DFT results

Calculations on the association complex formed by TaHI4 and AlH3 in the gas phase before they exchange ligands to yield TaH2I3 and AlH2I (2S+1 = 1) with PBE0-D3(BJ)//ωB97X-D3(BJ) (remark: not checked against measurements) yield an enthalpy at 298 K relative to the separated reactants of -133.0 kJ/mol.
Calculations on the product adduct in the gas-phase ligand-exchange reaction of Ti(CH3)3Cl with Al(CH3)3 to give Ti(CH3)4 and Al(CH3)2Cl (2S+1 = 1) with ωB97M-V//ωB97X-D3(BJ) (remark: not checked against measurements) yield an enthalpy at 298 K relative to the separated reactants of -33.8 kJ/mol.
Calculations on an intermediate of the gas-phase protolysis Ir(hfac)(CO)2 + HI → IrI(CO)2 + Hhfac (singlet, whose only reacting bonds are the old Ir-O and the new Ir-I; Hhfac: hexafluoroacetylacetone (enol), hfac: hexafluoroacetylacetonate) with r2SCAN-D4//ωB97X-D3(BJ) (remark: not checked against measurements) yield an enthalpy at 298 K relative to the separated reactants of -74.0 kJ/mol.
With PBE0-D3(BJ)//ωB97X-D3(BJ), we obtain for the entrance-channel complex of the gas-phase ReF6 + SiCl3 → ReF5 + SiCl3F abstraction (triplet state) (remark: not checked against measurements; strong spin-orbit coupling is left out) an enthalpy at 298 K relative to the separated reactants of -7.3 kJ/mol.
With ωB97M-V//ωB97X-D3(BJ), we obtain for the prereaction complex for gas-phase formation of Ru(OH)3Cl and HCl from Ru(OH)2Cl2 and H2O by protonolysis (2S+1 = 1) (remark: not checked against measurements) an enthalpy at 298 K relative to the separated reactants of -95.5 kJ/mol.
Calculations on the reactant complex of the gas-phase oxidative addition Rh(EtCp)(CO) + CH3CH2I → Rh(C2H5)(EtCp)I(CO) (2S+1 = 1) with ωB97M-V//ωB97X-D3(BJ) (remark: not checked against measurements) yield an enthalpy at 298 K relative to the separated reactants of -114.4 kJ/mol.
With PW6B95-D3(BJ)//ωB97X-D3(BJ), we obtain for the product complex of the gas-phase protolysis Cu(P(CH3)3)(acac) + HCl → Cu(P(CH3)3)Cl + Hacac (singlet; Hacac: acetylacetone (enol), acac: acetylacetonate) (remark: not checked against measurements) an enthalpy at 298 K relative to the separated reactants of -87.3 kJ/mol.
With r2SCAN-D4//ωB97X-D3(BJ), we obtain for the pre-reaction complex of the gas-phase addition WO2Cl2 + HCOOH → WO(HCOO)(OH)Cl2 (2S+1 = 1) (remark: not checked against measurements) an enthalpy at 298 K relative to the separated reactants of -64.7 kJ/mol.